PBEsol on HSE06 geometries run on c-indium oxide, F-Zr pair (F(i)–Zr(In)), charge +1, spin 1/2, on the In site with 6 O at a mean 2.19 Å, about C1 symmetry, nucleus: In with 6 O at 2.09 to 2.23 Å, 2.13 Å from the atom with the most spin (remark: a lower, rearranged state exists) finished: quadrupole coupling eQVzz/h of ¹¹⁵In = 133 MHz, net spin on the atom (in its Voronoi cell) = -0.004 electrons